DFT results

DFT-r2SCAN run on rhombohedral Na₆PdAu₂ in R-3m, no. 166 finished: D(EF) = 0.33 per eV per atom
DFT-r2SCAN run on orthorhombic Zr₄Ru₃Pd in Pmmm, no. 47 finished: ε2^inter(0.5 eV) = 58, ε2^inter(0.75 eV) = 47, ε2^inter(1 eV) = 35, ε2^inter(1.25 eV) = 26, ε2^inter(1.5 eV) = 23, ε2^inter(2 eV) = 18